Sn at the Σ13 (431)[-111] symmetric tilt grain boundary in bcc Mo, solute swapped for a Mo atom 2.9 Å from the plane of the boundary, one per 1.01 nm² of boundary area | r2SCAN (remark: this method missed its lab check) | E_seg vs. substitutional solute in bulk Mo (E_seg < 0: segregation favored): -0.03 eV